[DFT-HSE06] orthorhombic GdSBr [Pmmn]: computed direct gap E_g^dir = 3.79 eV
[PBE0] triclinic Ba7Ca8Be(O2)16 [P1], no spin: computed direct gap E_g^dir = 5.39 eV, density ρ = 4.24 g/cc
[DFT-HSE06] tetragonal Be3Al2Si3As8 [P-4]: computed direct gap E_g^dir = 1.49 eV, computed energy gap including spin-orbit interaction = 1.39 eV, density ρ = 3.98 g/cc, ΔE vs. competing phases = 49 meV/atom
[DFT-HSE06] LiSrAlN2 [P21/c]: computed direct gap E_g^dir = 3.54 eV, computed energy gap including spin-orbit interaction = 3.47 eV
[DFT-HSE06] rhombohedral Ba2PI [R-3m]: computed direct gap E_g^dir = 2.01 eV, computed energy gap including spin-orbit interaction = 1.97 eV, density ρ = 4.41 g/cc, ΔE vs. competing phases = -88 meV/atom; vs measured: density = 4.48 g/cm³ (anti-α-NaFeO2 type)
[DFT-HSE06] monoclinic AgScSi2O6 [C2/c]: computed direct gap E_g^dir = 4.82 eV, computed energy gap including spin-orbit interaction = 4.68 eV, density ρ = 4.30 g/cc, ΔE vs. competing phases = 12 meV/atom
[r2SCAN+rVV10] cubic RbKNaBiTe3 [P213]: computed direct gap E_g^dir = 1.87 eV
[DFT-r2SCAN] monoclinic LaScCCl2 [P21/m]: computed direct gap E_g^dir = 1.20 eV
[DFT-r2SCAN] orthorhombic RuTaO4 [P21212]: computed direct gap E_g^dir = 0.44 eV
[DFT-HSE06] triclinic Y3CuO6 [P-1]: computed direct gap E_g^dir = 2.51 eV
[DFT-HSE06] rhombohedral Ti2Tc2O11 [R-3m]: computed direct gap E_g^dir = 3.21 eV, computed energy gap including spin-orbit interaction = 3.21 eV
[DFT-HSE06] Ge3Te2O12 [P-6]: computed direct gap E_g^dir = 3.64 eV, computed energy gap including spin-orbit interaction = 3.63 eV, density ρ = 3.40 g/cc, ΔE vs. competing phases = 87 meV/atom
[r2SCAN+U] rhombohedral Ra3Mo2O9 [R-3m]: computed direct gap E_g^dir = 2.46 eV
[DFT-HSE06] hexagonal La3TaS7 [P63]: computed direct gap E_g^dir = 2.40 eV
[PBE0] tapiolite-(Mn) (manganese(II) tantalate): computed direct gap E_g^dir = 4.02 eV, density ρ = 8.02 g/cc, ΔE vs. competing phases = 7 meV/atom; vs measured: MnTa2O6 (manganotantalite, Pbcn): density = 8.003 g/cm³ (given as specific gravity)
[DFT-HSE06] Ga8Sb3Se8 [P-3]: computed direct gap E_g^dir = 1.07 eV, computed energy gap including spin-orbit interaction = 0.94 eV